PBEsol gives tetragonal P42/nmc Hf₀.₂₅Zr₀.₇₅O₂ with Si substituting 3.12% of the cations (zero stress, one Zr₂₄Hf₇SiO₆₄ special quasirandom structure (SQS)) (remark: the same calculation in r2SCAN+rVV10 missed its lab check) a mean static dielectric constant at fixed strain of 47.9, a smallest principal component of the clamped static dielectric tensor of 21.1, an intermediate principal low-frequency dielectric constant at constant strain, ionic plus electronic of 61.1 and a highest principal static relative permittivity at constant strain of 61.5. optB88-vdW//rev-vdW-DF2 predicts that Rh(hfac)(CO)2 adsorbed on Rh(211) precovered with 10.1 H per nm² (1.78 nm² cell, hfac: hexafluoroacetylacetonate) (remark: the same calculation in rev-vdW-DF2 missed its lab check on clean surfaces) has an E_ad (negative = bound) of -2.77 eV. optB88-vdW on rev-vdW-DF2 geometries gives an ordered monolayer of the phosphonic acid C4H11O3P (R-PO(OH)2 → RPO3H* + ½ H2, R = butyl) on bare CoSi2(111), ending in a Si-Co-Si trilayer (Γ = 4.1 molecules nm⁻², 2/cell) (remark: not checked against measurements; a packing that reacted further is lower, so the layer may not last) a SAM formation energy per molecule vs the unfunctionalized surface and gas-phase precursor (negative if exothermic) of -2.42 eV. a collision-limit estimate on ωB97M-V//PBE0-D3(BJ) predicts that the gas-phase reaction Hf(OMe)3(SMe) → Hf(OMe)3 + SMe (remark: not checked against measurements) has a log₁₀ of the upper-bound high-pressure-limit rate coefficient in s⁻¹ at 200 °C of -21.9, a log₁₀ of the upper-bound high-pressure-limit rate coefficient in s⁻¹ at 300 °C of -14.7 and a log₁₀ of the upper-bound high-pressure-limit rate coefficient in s⁻¹ at 400 °C of -9.7. r²SCAN+rVV10 predicts that the reaction O-Ni(C5H5)* + N2H4 → O-Ni(NHNH2)* + CpH (co-reactant's ligand exchange; following O-H* + NiCp2 → O-Ni(C5H5)* + CpH; the grafted Ni is bonded to one O of the surface) on SiO₂(101) surface (α-cristobalite) bearing 4.9 OH/nm² as single silanols (A = 1.63 nm² per surface cell) has a formed Ni-N bond length in the final state (FS) of 1.78 Å. HSE06 (relaxed in HSE06) gives interstitial O₂ in a-InGaZnO with In:Ga:Zn = 5:1:3 (at a site beside a void where it rests at charge 0 as a triplet O2 molecule, with O bonded to Zn at 2.18 Å, Zn at 2.28 Å, and O bonded to In at 2.60 Å) (remark: a learned potential made the glass; not checked against measurements, and a related check on crystals missed; one site in one model) a (-1/-2) defect level below the bottom of the conduction band of 0.31 eV. LAK on r²SCAN geometries gives an O atom (bonded to 2 In and 2 Ga; 2.60 Å from the defect) at an O vacancy with one H 5.5 Å away (charge +1; as H on metal; the missing O was bonded to 1 In and 2 Ga; the metals nearest to the vacant site are Ga at 1.8 Å, Ga at 2.1 Å, In at 2.3 Å, Ga at 2.8 Å and Ga at 3.3 Å) in In-Ga-Zn oxide (amorphous, 2:3:1 metal atomic ratio) (remark: such values missed their lab check; a learned potential made the glass; the sign means little, as η is near 1) a ¹⁷O quadrupole coupling constant (C_Q) of 3.39 MHz. PBE0-D3(BJ)/SMD//B3LYP-D4 gives the aqueous cleavage of the Si-O bond of Si(OH)3-OH by HF (4 further explicit waters, etchant at 1 mol/L, associative path) (remark: this method missed its lab check; the change with temperature is unreliable) a log10(k_Eyring/s⁻¹) per bond at 80 °C with 1 mol/L etchant of 2.2. r²SCAN+rVV10 gives atomic N on the bare rutile GeO₂(110) surface (coverage of 0.93 × 10¹⁴ cm⁻²) (remark: not checked against measurements; depends on the slab's thickness) an energy of adsorption, negative when adsorption is favorable of -1.11 eV and an adsorption energy relative to ½ N₂ of 3.69 eV. optB88-vdW//rev-vdW-DF2 predicts that O abstraction from HCHO* to give CH₂* and O* on Ru(0001) bearing 1.3 PhEt per nm² (1.59 nm² cell, PhEt: ethylbenzene) (remark: the same calculation in rev-vdW-DF2 missed its lab check on clean surfaces' barriers; the clean surface's cell may differ in width) has a transition-state energy relative to that on the clean surface, both referenced to the gas phase of 0.05 eV. HSE06 on r²SCAN geometries gives an In atom (bonded to 6 O at 2.03 to 2.48 Å) in amorphous In-Ga-Zn oxide (In:Ga:Zn = 3:2:1) (defect-free, quenched sample 5) (remark: such values missed their lab check, which had only other elements; a learned potential made the glass) a ¹¹⁵In quadrupole coupling C_Q (eQV_zz/h) of 310 MHz. PBEsol ΔSCF on r²SCAN+rVV10 geometries predicts that a C atom (in C2H5Zn; bonded to 2 H, C and Zn) of the adsorbed product of the step C-H* + ZnEt2 → C-ZnEt* + C2H6 on diamond(111):H with one H bonded to every top-layer C (coverage 1.14 × 10¹⁴ cm⁻²) (remark: not checked against measurements; the product may have lower forms) has a core-level C 1s binding-energy shift relative to C bonded to 2 H, C and Zn in gaseous ZnEt2 of -1.58 eV. HISS gives Al substituting for Si complexed with the H interstitial in beta-Si₃N₄ (total spin moment of 1 μB in the -1 charge state and 0 μB in the -2 charge state) (remark: one charge is never the lowest (negative U); it has rearranged away from the named sites; the pair isn't bound at some charges; this method missed its lab check) a (-1/-2) defect level above the top of the valence band of 3.78 eV and a (-1/-2) defect level below the bottom of the conduction band of 2.84 eV. PBEsol ΔSCF on r²SCAN+rVV10 geometries predicts that a Ti atom (in C6H14O2Ti; bonded to 2 O, and to 3 O of the surface) of the adsorbed product of the step O-H* + O-Ti(OiPr)3* → (O)2Ti(OiPr)2* + iPrOH (earlier: Ti(OiPr)4 binds at O-H and loses OiPr as iPrOH) on hydroxylated m-HfO₂(1̄11) with terminal and bridging OH coverages of 2.3 and 2.3 nm⁻² (coverage 0.76 × 10¹⁴ cm⁻²) (remark: not checked against measurements; the product may have lower forms; less sure for a transition metal in a compound) has a core-level Ti 2p3/2 binding-energy shift (relative to Ti bonded to 4 O in gaseous Ti(OiPr)4) of -0.15 eV. DD-PBE0 on HSE06 geometries gives Sc substituting for Hf in ordered Hf₀.₅Zr₀.₅O₂ in Pc (polar orthorhombic phase, Hf and Zr in alternate (001) planes, charge 0, spin 1/2, about C1 symmetry, nucleus: Zr with 7 O at 2.02 to 2.27 Å, 2.27 Å from the atom with the most spin) (remark: a lower, rearranged state exists; the isotropic part lacks core polarization) a b(⁹¹Zr) (axial hf coupling, A∥ = a + 2b) of 0.29 MHz. optB86b-vdW on r²SCAN geometries predicts that La on a lattice site in Nb in Im3̄m (remark: not checked against measurements) has a La defect formation energy (reference: elemental bulk La) of 1.70 eV. r2SCAN predicts that a Zn atom (neighbours O at 1.92, 2.12, 2.23 and 2.32 Å; H at 1.66 Å; nearest metal Ga at 2.90 Å; 1.66 Å from the defect) at interstitial H (charge -1; as H on metal; nearest metals Zn at 1.7 Å, Ga at 1.7 Å, Ga at 3.2 Å, Ga at 3.3 Å and Ga at 3.4 Å) in amorphous GaZnO_x (Ga/Zn = 2/1) (remark: such values missed their lab check; a learned potential made the glass; usually not the lowest form at this charge; includes a lasting rearrangement of the glass) has a C_Q(⁶⁷Zn) of -22.2 MHz and an EFG asymmetry parameter η of 0.73. PBEsol on r²SCAN geometries predicts that vacancy-mediated Sn diffusion in Ta₂AlC in P6₃/mmc (substitutional on the Al site, paired with V_Al) (remark: not checked against measurements) has a vacancy–solute binding energy, positive for attraction of 0.28 eV. TASK gives O_i near the o-HfO₂(100)/a-SiO₂ interface (5.6 Å into the orthorhombic HfO2 from interface 2, bonded to 3 Hf + 1 O at charge 0, bonded to 3 Hf at charge -2) (remark: one site in one model; the same calculation in HSE06 missed its lab check) an E_t − E_V (0/-2, o-HfO₂) of 1.61 eV. r²SCAN+rVV10 predicts that polar orthorhombic (Pca21) Hf0.5Zr0.5O2 with Ga on 3.12% of the cation sites and P on 3.12% of the cation sites (stress-free, one quasi-random Hf15Zr15GaPO64 cell) has an effective coordination number around Ga of 5.0, an average bond distance of Ga to its bonded neighbors of 1.992 Å, an effective coordination number around Hf of 6.5, an average bond distance of Hf to its bonded neighbors of 2.119 Å, an effective coordination number around Zr of 6.5 and an average bond distance of Zr to its bonded neighbors of 2.138 Å. PBEsol gives the band of the Al-N stretch of NH2 bonded to Al (the higher in wavenumber of 2 such; one mode per cell) at the reacting site before the step N-H* + MoO2Cl2 → N-MoO2Cl* + HCl on AlN(101̄0) surface with each top-layer Al capped by one NH₂ and each top-layer N by one H (in-plane cell area of 0.9 nm²) a mean bond distance of the stretching bonds of 1.843 Å. RPBE on rescaled r²SCAN geometries gives cleavage along the (110) plane of CoSi in P2₁3 (B20 structure, interplanar spacing at the cut 0.39 Å, Si termination on each face) (remark: not checked against measurements; may be of another magnetic state) a relaxed cleavage energy (sum over both faces, 1×1 cell) of 3.62 J/m^2, an unrelaxed work of separation (both surfaces combined) of 3.82 J/m^2 and a maximum traction under rigid separation (estimated at the r2SCAN peak-traction opening) of 33.2 GPa. RPBE ΔSCF on r²SCAN+rVV10 geometries predicts that a Cl atom (bonded to Ge) of intact adsorbed GeCl4 on bare NiSi(010), in the setting Pnma, whose b is the shortest axis (coverage 0.89 per nm²) (remark: its lab check passed, but had no case like this; the thin slab distorts; the surface is metastable, as it has a lower form; partly dissociated, with a bond stretched by over 18%; at best metastable, as a reacted form is lower; a charge-transfer final state, so the main line may lie higher) has a Cl 2p3/2 BE (vs. E_F, one-point calibration to experiment) of 198.65 eV. r²SCAN+rVV10//rev-vdW-DF2 predicts that the reaction Mo(N(CH3)2)4(g) + 2 CH3OH(g) → Mo(s) + 4 HN(CH3)2(g) + 2 HCHO(g) (remark: this method missed its lab check, putting depositions too far uphill) has a ΔE_el for the reaction of 0.88 eV, a Gibbs free energy change at 200 °C for gaseous reactants and products each at 1 bar of -1.45 eV, a Gibbs free energy change at 300 °C for gaseous reactants and products each at 1 bar of -1.90 eV and a Gibbs free energy change at 400 °C for gaseous reactants and products each at 1 bar of -2.34 eV. r2SCAN gives an O atom (bonded to 3 Ga; 3.28 Å from the defect) at interstitial H (charge -1; as a hydroxyl; nearest metals Ga at 2.2 Å, Ga at 2.3 Å, In at 2.7 Å, Ga at 3.3 Å and Ga at 3.6 Å) in amorphous In-Ga oxide (In:Ga = 1:5) (remark: not checked against measurements; a learned potential made the glass; the structure isn't a minimum in HSE06; it may ionize in a larger cell; metals trap two of the electrons, and in HSE06 such forms are almost never as stable as charge +1; without the cell's charged background, about 0.2 eV higher per unit of positive charge; with the core hole its sign may differ) an O 1s binding energy shift in the initial-state approximation, relative to the O mean in the pristine film of 0.15 eV and an initial-state oxygen 1s core-electron binding energy minus that of the same atom without the defect of 0.16 eV. DD-r²SCAN predicts that N substituting for O complexed with S substituting for O in monoclinic Ga₂O₃ (energetically preferred configuration in each charge state) (remark: not checked against measurements) has a lowest of the three principal elastic dipole components, charge +3, Fermi level pinned to the VBM (positive = lattice dilation) of 7.9 eV, a second-largest principal value of the elastic dipole tensor P_ij at q = +3 with the Fermi level at the valence band edge (positive sign for expansion) of 15.9 eV and a highest principal component of the elastic dipole tensor, P_max (charge state +3, Fermi level at the valence band maximum, positive for expansion of the host) of 31.8 eV. ωB97M-V/SMD//B3LYP-D4 with no outer waters predicts that aqueous [Pt(CH2N5)2(H2O)2] (square planar, singlet, ligand bound by 2 ring N; ligand, in any protonation state: 5-aminotetrazolate) has an IAO charge on Pt of 0.85 e, a mean intrinsic atomic orbital charge per 5-aminotetrazolate ligand of -0.58 e, a mean IAO partial charge on the H₂O ligands of 0.15 e and a max q_IAO(H) of 0.448 e. r2SCAN gives Ge substituting for Al complexed with Ge substituting for Al in corundum (Al₂O₃) (charge state 0) (remark: such values missed their lab check) an average change in oxygen 1s binding energy from its perfect-crystal value for 3 atoms 1.6 Å from the defect center (initial-state approximation) of 0.17 eV, an average change in oxygen 1s binding energy from its perfect-crystal value for 3 atoms 2.8 Å from the defect center (initial-state approximation) of -0.46 eV, an average change in oxygen 1s binding energy from its perfect-crystal value for 3 atoms 2.9 Å from the defect center (initial-state approximation) of 0.55 eV and an average change in oxygen 1s binding energy from its perfect-crystal value for 2 atoms 4.6 Å from the defect center (initial-state approximation) of -0.30 eV. LAK on r²SCAN geometries gives an O atom (bonded to 3 In; 3.99 Å from the defect) at interstitial H (charge -1; as a hydroxyl; nearest metals In at 2.4 Å, Ga at 2.5 Å, In at 2.5 Å, In at 2.6 Å and Zn at 2.7 Å) in In-Ga-Zn oxide (amorphous, 4:1:1 metal atomic ratio) (remark: such values missed their lab check; a learned potential made the glass; it may ionize in a larger cell; metals trap two of the electrons, and in HSE06 such forms are almost never as stable as charge +1; includes a lasting rearrangement of the glass) a ¹⁷O quadrupole coupling constant (C_Q) of 3.17 MHz. PBE0-D3(BJ)/SMD//B3LYP-D4 gives HF-induced splitting of Ge(OH)₃-OGe(OH)₃ (GeO₂ model cluster) at its Ge–O bond under aqueous conditions (6 extra explicit H2O, [etchant] = 1 M, associative pathway) (remark: this method missed its lab check) a Gibbs free energy barrier at 25 °C (largest rise from the reactants or any preceding minimum) of 18.9 kJ mol⁻¹ and a log10(k_Eyring/s⁻¹) per bond at 25 °C with 1 mol/L etchant of 9.5. r²SCAN+rVV10 predicts that clean anatase TiO₂(001) with 0.8 O/nm² exchanged for S (surface area of 1.28 nm² per cell) (remark: the starting surface has a lower form) has a q_Ti from Bader analysis before modification, averaged over surface Ti that will bond to 1 added S of 2.29 e, a mean net atomic charge (Bader) after modification, surface Ti with 1 added S neighbors of 2.22 e, a ⟨d(Ti–O)⟩ of the intact back bonds before modification for surface Ti bonded to 1 of the added S atoms of 1.941 Å and a final mean length of surviving Ti–O back bonds at surface Ti coordinated by 1 added S of 1.914 Å. LDA on r²SCAN+rVV10 geometries gives a shorted FeCAP made of (001)-oriented Pca21 Hf₀.₅Zr₀.₅O₂ and (111)-oriented, tantalum-terminated TaN electrodes (8 cation layers thick, ordered alloy, rock-salt TaN strained to match the film, abrupt interfaces, single domain, polarization referenced to cubic fluorite, 1/2 extra N per outermost cation at the top interface, polarization pointing away from that interface) (remark: not checked against measurements; an electrode reconstructed; an electrode reconstructed in the reference capacitor; includes any change in the interface's reconstruction) an energy relative to the stoichiometric interface (N₂ reference at 0 K, uncorrected) of -4.30 eV per N added.